Calculated properties

We ran DD-PBE0 on HSE06 geometries on Hg replacing Ga in wurtzite GaN (charge +1, spin 1, about Cs symmetry, nucleus: Ga with 4 N at 1.93 to 1.97 Å, 1.97 Å from the atom with the most spin) and found that its nuclear quadrupole coupling constant (NQCC) of gallium-69 is 14.6 MHz and its net spin within the atom's Voronoi cell is -0.002 electrons.
We ran r2SCAN on HSE06 geometries on a pair made of a vacancy on the O sublattice and Ca replacing Ga in beta-Ga2O3 [C2/m] (charge +2, spin 1/2, on the Ga site with 4 O at a mean 1.84 Å and the O site with 3 Ga at a mean 1.91 Å, about C1 symmetry, nucleus: Ga with 6 O at 1.92 to 2.08 Å, 2.06 Å from the atom with the most spin) (remark: the sign means little, as η is near 1) and found that its nuclear quadrupole coupling constant (NQCC) of gallium-69 is -11.6 MHz.